DFT results

BF3 adsorbate on Pt(111) | rev-vdW-DF2 (remark: this method missed its lab check) | surface binding energy of the adsorbate, E_b (negative if bound) -0.20 eV | formation energy (gas-phase references: HF, BH3, H2) -4.35 eV
4H-silicon carbide, Zn incorporated on the Si sublattice, at a hexagonal (h) Si lattice site, total spin moment 1 μB in the -1 charge state and 0 μB in the -2 charge state | r2SCAN + one-dimensional multiphonon theory with HSE06 coupling (remark: from an extrapolated curve; other routes probably dominate; such values missed their lab check badly, and real capture can be far faster) | direct NMP hole capture cross section, 300 K, charge state -2 1.1e-16 cm²
amorphous Ga-Zn oxide (Ga:Zn = 1:1), Ga atom (with a share of the trapped electrons; neighbours O at 1.86, 1.93 and 2.02 Å; nearest metal Zn at 2.50 Å; 3.48 Å from the defect) at interstitial H (charge -1; as a hydroxyl; nearest metals Zn at 2.4 Å, Zn at 2.4 Å, Zn at 2.6 Å, Zn at 2.7 Å and Zn at 3.2 Å) | HSE06 ΔSCF on r2SCAN geometries (remark: not checked against measurements; a learned potential made the glass; metals trap two of the electrons; includes a lasting rearrangement of the glass; without the cell's charged background, about 0.2 eV higher per unit of positive charge) | Ga 2p core-level binding energy shift relative to the Ga average in the defect-free film -0.94 eV
Ru (ruthenium) in P63/mmc, No. 194, ordered alloy with selenium at a site fraction x = 1/16 on the ruthenium sublattice, neutral Ru15Se cell of symmetry Pm, in tension along [0001], other stresses relaxed | DFT (r2SCAN) (remark: not checked against measurements; run without spin, though a magnetic state lies lower at the highest stress; the cell distorts with no load, and only one orientation of that was followed; earlier instabilities weren't tested; the pure host has one before its peak) | tensile σ_ideal (first true-stress peak) 28.5 GPa | engineering tensile strain at peak stress 10 % | change in ideal tensile strength relative to the pure host -37.4 %
orthorhombic MgZnO2 (Pmc2₁) doped with Sb at 3.12% of the Zn sites, i.e. 6.6×10²⁰ Sb per cm³, ordered alloy, neutral dopant supercell, cell not relaxed after doping (undoped r2SCAN lattice), m site, no spin-orbit | DFT (r2SCAN) (remark: not checked against measurements; another form is close in energy, and other methods may prefer it) | Sb p level centre in the conduction band, measured from the valence-band maximum 4.50 eV | bottom of the Sb p level in the conduction band (above the valence band edge) 4.20 eV | maximum energy of the Sb p level in the conduction band, relative to the valence band maximum 4.91 eV | percentage filling of the Sb-p level within the conduction band 0.0 % | share on Sb of the Sb p level in the conduction band 37 %
one H atom captured in an O vacancy in a-AlSnZnO_x (Al:Sn:Zn = 1:2:4), charge state -1, H bonded to Sn (1.73 Å), closest O 2.71 Å away from H | DFT (r2SCAN) (remark: a learned potential made the glass; this method's wavenumbers just missed their lab check) | highest harmonic vibrational frequency of H 1818 cm⁻¹ | net atomic charge of H from Bader analysis -0.40 e
rhombohedral BTO, Ir incorporated on the Ti sublattice | hybrid DFT (HSE06) (remark: a charge may not be stable) | zero-phonon energy for electron capture at a centre of charge 0 2.17 eV | Franck-Condon shift d_FC for capture of an electron by a center of charge 0 0.88 eV | average phonon energy for electron capture in charge state 0 75 meV | lower limit of the Huang-Rhys parameter for electron capture at q = 0 11.7 | configuration-coordinate crossing-point barrier for electron capture by the 0 charge state 0.48 eV | free-to-bound emission peak (radiative electron capture, initial q = 0) 1.30 eV
wet-etch step in which aqueous H2F3⁻ breaks the Si-N bond of the SiCN cluster model Si(CH3)2(NH2)-NHSiH3, 1 M etchant, 3 more waters treated explicitly, associative channel | PBE0-D3(BJ)/SMD//B3LYP-D4 (remark: this method missed its lab check) | ΔG_RC relative to isolated reactants (T = 25 °C) -9.6 kJ mol⁻¹ | first transition-state free energy with respect to infinitely separated reactants (silicon–fluorine bond formation and hydrogen transfer, 25 °C) 24.2 kJ mol⁻¹ | Gibbs free energy at 25 °C of adduct intermediate Int1 referenced to the infinitely separated reactants -14.5 kJ mol⁻¹ | Gibbs free energy change from the isolated reactants to the second transition state (hydrogen transfer) at 25 °C 15.5 kJ mol⁻¹ | second-intermediate free energy referenced to the free reactants (adduct, 25 °C) -4.8 kJ mol⁻¹ | ΔG‡ for Si-F bond formation via TS3 measured from the separated reactants at 25 °C 34.5 kJ mol⁻¹
otherwise H-covered Ge(001)-2×1, reaction H* + Br* → HBr(g) (recombinative desorption) at the two atoms of one dimer (Ge-H and Sn-Br), 2.56 nm² cell | HSE06-D3(BJ)//r2SCAN+rVV10 (remark: r2SCAN+rVV10 missed its lab check on barriers; no saddle was found) | barrier height 2.17 eV
the reaction AlI2* + CuI* → AlI3* + Cu* on Al/Cu-terminated θ-CuAl2(101) | optB88-vdW//rev-vdW-DF2 (remark: this method puts whole depositions too far uphill) | ΔE_rxn (species adsorbed separately) -0.04 eV
hydroxylated monoclinic HfO2(-111), with 2.3 terminal OH and 2.3 bridging OH per nm², loss peak (mostly the O-H stretch of hydrogen-bonded OH bonded to two Hf) in the infrared difference spectrum (after less before, reacting groups only, field normal to the surface, 20 cm-1 line width) of the step O-H* + SiH3(NSi2H6) → O-SiH3* + disilazane, 1.3 nm² cell | r2SCAN+rVV10 (remark: not checked against measurements; the product may have lower forms) | IR int. loss (normalized per cell, height-matched single line) 75 km/mol
amorphous Ga2O3 (a-Ga2O3), O atom (bonded to 3 Ga; 2.93 Å from the defect) at interstitial H (charge -1; as a hydroxyl; nearest metals Ga at 2.4 Å, Ga at 2.5 Å, Ga at 2.8 Å, Ga at 3.0 Å and Ga at 3.0 Å) | DFT (r2SCAN) (remark: such values missed their lab check; a learned potential made the glass; metals trap two of the electrons; includes a lasting rearrangement of the glass) | oxygen-17 quadrupolar coupling C_Q 5.20 MHz | electric-field-gradient (EFG) asymmetry η 0.83
reaction of adsorbed Al(CH3)2 with adsorbed MoO2I2 to form adsorbed Al(CH3)2I and MoO2I on Mo(111) | optB88-vdW//rev-vdW-DF2 (remark: this method puts whole depositions too far uphill; a bond is so stretched that an adsorbate may be little more than its pieces; a pose with a barely broken bond is lower) | ΔE_rxn (species adsorbed separately) 0.30 eV
adsorbed phosphorus atoms on the Al/Cu-terminated η2-CuAl(001) surface, indexed with b < c < a, cell cross-section 1.23 nm^2 | optB88-vdW//rev-vdW-DF2 (remark: not checked against measurements) | average formation energy per adsorbate at a coverage of 0.8 nm⁻², relative to gas-phase PH3 and H2 -1.37 eV | average formation energy per adsorbate at a coverage of 2.4 nm⁻², relative to gas-phase PH3 and H2 -1.25 eV | average formation energy per adsorbate at a coverage of 4.1 nm⁻², relative to gas-phase PH3 and H2 -1.15 eV | average formation energy per adsorbate at a coverage of 4.9 nm⁻², relative to gas-phase PH3 and H2 -1.13 eV
antiferroelectric PZO, Cr incorporated on the Zr sublattice | r2SCAN with HSE06 band edges (remark: a charge may not be stable; this method missed its lab check on levels) | zero-phonon energy for electron capture at a centre of charge 0 2.63 eV | Franck-Condon shift d_FC for capture of an electron by a center of charge 0 1.03 eV | average phonon energy for electron capture in charge state 0 69 meV | lower limit of the Huang-Rhys parameter for electron capture at q = 0 15.1 | configuration-coordinate crossing-point barrier for electron capture by the 0 charge state 0.62 eV | emission FWHM at room temperature for electron capture in charge state 0 0.67 eV
amorphous In-Ga-Zn oxide (In:Ga:Zn = 1:4:1), O atom (bonded to 1 In, 2 Ga and 1 Zn at 1.84 to 2.23 Å), defect-free, quenched sample 8 | DFT (r2SCAN) (remark: such values missed their lab check; a learned potential made the glass) | oxygen-17 quadrupolar coupling C_Q -3.66 MHz | electric-field-gradient (EFG) asymmetry η 0.31